Calculated properties

Crystal; System; Theory; Remark; log10 θeq of the intact molecule at 250 °C, neglecting reactions
amorphous SiO2 with 4.1 OH per 100 Å² of surface; "tetrakis(dimethylamido)hafnium adsorbed on a full inhibitor layer of CF3COOH (bound by CF3COOH + OH* → C2O2F3* + H2O; 3.4 per nm²), less one molecule per cell,, 1.45 nm² slab cell, gas phase at 10 Pa"; transition-state theory on optB88-vdW//r2SCAN+rVV10; "not checked against measurements; one patch of a glass that a learned potential made; the slab has a lower form; with estimated vibrations"; -6.5